DFT results

At the WC level, the orthorhombic Ta2Nb3N5 (010) surface [Amm2, No. 38] (7.4 Å film) shows a calculated band-gap energy of 0.00 eV. According to PBE+rVV10L+U, the ε-TiO (10-10) surface (15.6 Å film) has a calculated band-gap energy of 0.00 eV.